[r2SCAN+U] Li6Mn9O20 (P-1): calculated direct band gap = 0.95 eV
[hybrid DFT (HSE06)] ordered Mg0.75Zn0.25Se (P-43m, #215): calculated direct band gap = 3.25 eV
[hybrid DFT (HSE06)] Co2SiO4 (cobalt orthosilicate) (Fd-3m, #227): calculated direct band gap = 3.71 eV, theoretical density = 5.17 g/cm^3, energy relative to competing phases = 39 meV atom⁻¹ [measured: density = 5.173 g/cm³ (γ (spinel), 296 K, X-ray diffraction)]
[hybrid DFT (HSE06)] LaBN2 (R-3c, #167): calculated direct band gap = 3.09 eV
[hybrid DFT (HSE06)] Cd4BeS5 (I-4, #82): calculated direct band gap = 2.60 eV
[hybrid DFT (HSE06)] AgSbS (Pnma, #62): calculated direct band gap = 0.91 eV, theoretical density = 5.28 g/cm^3, energy relative to competing phases = 15 meV atom⁻¹
[hybrid DFT (HSE06)] CuGa5Te8 (P-42m, #111): calculated direct band gap = 1.00 eV
[hybrid DFT (HSE06)] Ba2HoBiO6 (Fm-3m, #225) (remark: 4f levels left out): calculated direct band gap = 3.71 eV
[hybrid DFT (HSE06)] CdAu2SnTe2Se2 (C2): calculated direct band gap = 1.88 eV
[hybrid DFT (HSE06)] BaZr2O5 (Pnma, #62): calculated direct band gap = 5.77 eV, calculated band gap including spin-orbit coupling = 5.55 eV, theoretical density = 5.35 g/cm^3, energy relative to competing phases = 68 meV atom⁻¹
[hybrid DFT (HSE06)] LiZn2GaS4 (I-42m): calculated direct band gap = 3.80 eV, calculated band gap including spin-orbit coupling = 3.78 eV
[hybrid DFT (HSE06)] Ge2Cl3F (P-1, #2): calculated direct band gap = 4.57 eV